* Fe5Co4Pt in P4/mmm: DFT (PBEsol) lattice constant a 2.753 Å, lattice constant c 15.11 Å, density 10.29 g/cm³, mean distance to the nearest neighbour 2.439 Å
* cuprite-type argentous oxide: DFT (PBE) bulk modulus 70 GPa
* tetragonal Ba2 Mo1 O6 Ti1 in #123, -1.5% biaxial strain in the (001) plane, other dimensions held: DFT (PBE) density of states within about 0.2 eV of the Fermi level 0.242 states/eV per atom, energy relative to the unstrained cell 8.448 meV/atom, mean in-plane stress, positive in tension -6.710 GPa
* Li2Mn3GaO8 in R-3m, at 8 GPa: r2SCAN meta-GGA lattice constant a 5.610 Å, lattice constant c 14.12 Å, density 4.872 g/cm³, mean distance to the nearest neighbour 1.890 Å, shortest distance from Ga to its first shell of neighbours 1.959 Å, longest distance from Ga to its first shell of neighbours 1.959 Å